{"compound": "SiO2 on Si(001)", "system": "Si dangling bond (backed by three Si, a model of the Pb1 centre) near the interface, 0.6 Å into the Si from interface 2, total charge 0, reaction: Si-H + NH3 → Si-NH2 + H2", "method": "HSE06", "remark": "one path at one site in one model; an end point may not be fully relaxed; more than one step, with one saddle converged; the path dips below its start; not checked against measurements", "barrier for the forward reaction [eV]": 0.79}
{"compound": "O dangling bond (backed by one Si) near the interface of SiO2 on the polar faces of 4H-SiC", "system": "3.3 Å into the amorphous SiO2 from interface 1, the Si face, (0001), of 4H-SiC against SiO2, total charge 0, reaction: O-H → bare O + H on a nearby anion", "method": "HISS", "remark": "one path at one site in one model; not checked against measurements", "barrier for the forward reaction [eV]": 2.79}